dissociation of adsorbed CH2CH into adsorbed C2H2 and H on Mo/N-terminated β-Mo2N(001)
functional: RPBE//rev-vdW-DF2
E_TS − E_IS, with the adsorbed reactant as initial state: 0.37 eV

decomposition of surface-bound MoO2Cl2 to surface-bound MoO2Cl and Cl on Mo(110) with 3.6 coadsorbed CH3 per nm², slab cell with a surface area of 1.12 nm²
functional: rev-vdW-DF2
remark: this method missed its lab check on clean surfaces' barriers
E_TS − E_IS, with the adsorbed reactant as initial state: 0.28 eV
E_TS relative to the gas-phase reactant: -4.16 eV
transition-state destabilization relative to the clean surface, both energies referenced to the gas (positive = less stable): 0.33 eV

CH3N* → CH3* + N* on Al/Sc-terminated Al3Sc(111)
functional: rev-vdW-DF2
remark: this method missed its lab check
E_TS − E_IS, with the adsorbed reactant as initial state: 1.92 eV

CF3C(O)2CHC(CF3)O* → CHC(CF3)O* + CF3C(O)O* on Ir(111)
functional: optB88-vdW//rev-vdW-DF2
remark: the same calculation in rev-vdW-DF2 missed its lab check
E_TS − E_IS, with the adsorbed reactant as initial state: 0.16 eV